DFT results

According to r2SCAN on r2SCAN+rVV10 geometries, a surface Mo atom (bonded to 10 Mo, and to 2 C of the adsorbate; 0.2 Å above the adsorbate-free surface's top heavy atom) beside intact adsorbed pyrrole on bare Mo(110) (coverage 0.89 per nm²) has a net Bader charge of the molybdenum atom in the ground state of 0.23 e and a Bader charge of Mo with the core hole (hole charge included) of -0.21 e.